Computed values

AgLa3Mg2 in P4/mmm, no. 123, Au on the Ag site, 1 in 4 by DFT (r2SCAN) -> density of states within about 0.4 eV of the Fermi level 0.972 states/eV per atom
Ag14PdPt in Amm2, no. 38, neutral Ag-site vacancy (site 4 of 7), 32-atom cell by DFT-PBEsol -> density of states within about 0.4 eV of the Fermi level 0.319 states/eV per atom